DFT results

formula	system	theory	remark	reactant adsorption energy (negative if bound) [eV]	reaction energy from separated reactants to separated products [eV]	reaction energy ΔE, separated reactants → adsorbed products (before desorption) [eV]	desorption energy of the gas-phase product [eV]
amorphous SiO2 with 4.1 OH per nm²	reaction O-H* + SiMe3(OMe) → O-SiMe3* + MeOH (first ligand exchange), 1.45 nm² cell	ωB97M-V//r²SCAN+rVV10 with a CCSD(T) cluster correction	not checked against measurements; one patch of a glass that a learned potential made	-1.09	-0.51	-0.88	0.37
H-passivated Si(100)-(2×1), each dimer atom bonded to one H	reaction Si-H* + SiMe3(OEt) → Si-SiMe3* + EtOH (ligand exchange on a hydrogen-ended surface), 1.18 nm² simulation cell	ωB97M-V//r²SCAN+rVV10	not checked against measurements	-0.48	0.68	0.28	0.40